* interface between CaIr and amorphous Al2O3: r2SCAN meta-GGA (remark: a learned potential made the glass) metal work function after separation from the dielectric 2.65 eV, rigid work of separation 2.10 J m-2
* interface between Hf and amorphous Al2O3: r2SCAN meta-GGA (remark: a learned potential made the glass) metal work function after separation from the dielectric 3.46 eV, rigid work of separation 3.57 J m-2